Computed values

With MACE-MPA-0 (machine-learned potential), we obtain for tetragonal NbHf2Sr3O9 (space group P4/mmm, #123) a volume of 14 Å³/atom.
Calculations on monoclinic HfGeSi2O8 (space group Pm, #6) (+3% biaxial strain in the (010) plane) with PET-OMAD-S (machine-learned potential) yield a volume of 10 Å³/atom.